First-principles data

clean W(110) compared with amorphous SiO₂ with an OH density of 4.1 nm⁻², initial uptake of (cyclopentadienyl)tris(dimethylamido)hafnium after the inhibitor butyl(dimethylamino)dimethylsilane (100 Pa; a layer with a one-molecule gap in each cell wherever it stays), precursor partial pressure 10 Pa; transition-state theory on rev-vdW-DF2//r²SCAN+rVV10 (no better than guessing on published processes) (remark: this method missed its lab check on sticking probabilities; first steps on ideal surfaces, not a film's selectivity; one patch of a glass that a learned potential made; the slab has a lower form; this approach missed its lab check on selectivity; uptake on SiO2 may be too high; uptake on W(110) is rough); base-10 logarithm of the uptake rate on W(110) relative to SiO₂ at 150 °C -2.3; base-10 logarithm of the uptake rate on W(110) relative to SiO₂ at 250 °C -3.6; base-10 logarithm of the uptake rate on W(110) relative to SiO₂ at 350 °C -3.8